Computed values

Task: estimate the r2SCAN+rVV10 result for orthorhombic PbKP [Imma, orthorhombic] (remark: doubtful: it includes the strain energy of another functional's geometry).
Answer: mixing energy relative to KPb2 and KP2 in the Fd-3m structure -64.38 meV atom⁻¹